Calculated properties

When TaNi₂Ag in P4/mmm is calculated with RPA@r²SCAN, the formation energy is 0.0 eV/atom.